Calculated properties

With DFT-HSE06, we obtain for Li2SnGeSeS3 in Cm (remark: doubtful: the cell and its end members may not have kept one structure) an energy of mixing from Li2SnGeS4 and Li2SnGeSe4 in the Cm structure of 4.830 meV/atom.